{"formula": "I/Ag(111) with 6.9 I atoms nm⁻² adsorbed on the originally clean surface", "case": "periodic surface cell, 0.86 nm² in area", "xc": "r2SCAN+rVV10", "remark": "a rebuilt layer, which a real surface needn't reach; from a provisional projection", "mean ICOHP per I-Ag bond, added I with 5 Ag neighbors [eV]": -0.59, "average covalent bond order ICOBI between I and Ag for newly added I bonded to 5 Ag": 0.11}